Ca2Al3O5(OH)3 (Cmce): calculated and measured properties

Density: calculated: r²SCAN 2.76 g/cm³ | expt.: 2.74 g/cm³ (single crystal, X-ray density, X-ray diffraction)